DFT results

C–I pair (neutral atoms, isolated), lowest electronic state found by scalar-relativistic r2SCAN => E(next) − E(lowest) for the electron configurations found at R = 0.6 Å 0.95 eV, E(next) − E(lowest) for the electron configurations found at R = 0.7 Å 0.25 eV, E(next) − E(lowest) for the electron configurations found at R = 0.8 Å 0.21 eV, E(next) − E(lowest) for the electron configurations found at R = 1 Å 0.56 eV, E(next) − E(lowest) for the electron configurations found at R = 1.1 Å 0.28 eV, E(next) − E(lowest) for the electron configurations found at R = 1.2 Å 0.72 eV
Ru(0001)-(2×2) with 0.25 ML of O in hcp sites, surface Ru atom (bonded to H and 9 Ru, and to Al of the adsorbate; 1.2 Å below the adsorbate-free surface's top heavy atom) beside reacted AlHMe2 (split into CH4Al (on O and Ru) and CH3 (on Ru)), coverage 0.99 per nm² by r2SCAN on r2SCAN+rVV10 geometries (remark: other products may be lower) => ground-state partial charge on Ru from Bader analysis -0.31 e, QTAIM charge of Ru in the presence of the core hole, including the hole's charge -0.57 e
hydroxylated anatase TiO2(001) (4.7 nm⁻² terminal OH) with 1.6 nm⁻² adsorbed HCl, removal of one surface atom as H2O(g), 1.28 nm² cell by r2SCAN+rVV10 (remark: not checked against measurements; an upper bound) => E_removal (easiest site found, any ligands from the surface) 0.95 eV
F atom transfer from adsorbed SiF2N(CH3)2 to the Si-terminated Mo3Si(110) surface, leaving SiFN(CH3)2* by optB88-vdW//rev-vdW-DF2 (remark: the same calculation in rev-vdW-DF2 missed its lab check) => activation energy from the adsorbed reactant 0.80 eV